We ran DD-r²SCAN on interstitial F in monoclinic ZrO2 (P21/c) (net spin 1 μB at charge 0 and 0 μB at charge -1, in a metastable form at charge 0) (remark: the host also self-traps holes; such values missed their lab check) and found that its photon energy of vertical emission on hole capture at charge -1, if radiative is 0.20 eV and its vertical optical ionization energy, hole to the valence band, initial charge state 0 is 3.32 eV.
We ran DFT (r2SCAN) on substitutional Zn on the Ga site at the Ga-core 90° Shockley partial in gallium phosphide (F4̄3m) (Burgers vector 1/6⟨112⟩, line along ⟨110⟩, glide plane (111), core structure: glide set, with the double-period reconstruction, one defect per 15.4 Å of line) (remark: this method missed its lab check in Si; includes the potential of a charged line, which depends on the cell) and found that its binding energy to the dislocation (positive = attractive) at a Fermi level 0.45 eV above the VBM is 0.84 eV and its binding energy to the dislocation (positive = attractive) at a Fermi level 1.27 eV above the VBM is -0.08 eV.